formula	space group	case	functional	W-site substitutional solution enthalpy of Si [eV]	solution energy of Si on the W site at saturation [eV]	misfit volume of substitutional silicon on the tungsten sublattice [Å^3]
W	Pm-3n	dilute Si solute	r²SCAN	0.14	0.62	-4.6